First-principles data

Within r²SCAN+rVV10, C replacing N at the 180° (11-20) DW in wurtzite-phase AlN (armchair-type inversion boundary, defect charge -1, wall area per defect 107 Å²) is found to have a shortest C bond length at the most stable site at the domain wall of 1.88 Å, a Bader atomic charge of C in the minimum-energy configuration at the domain wall of -3.10 e, a minimum bond length at C in the domain where the defect is lowest in energy of 1.89 Å and a QTAIM (Bader) net charge of C in its favored domain of -3.09 e.